First-principles data

When an O atom (bonded to H and C; donating an H bond to O) of intact adsorbed EtCOOH on clean anatase TiO$_{2}$(101) (θ = 0.86 nm⁻²) is calculated with HSE06 ΔSCF on r2SCAN+rVV10 geometries (remark: not checked against measurements), the core-level O 1s binding-energy shift (relative to O bonded to H and C in gaseous EtCOOH) is -1.01 eV.